We ran RPBE on rescaled r2SCAN geometries on PtAl$_{2}$ (space group Fm$\bar{3}$m) and found that its bulk DOS at the Fermi level is 0.403 states/(eV atom).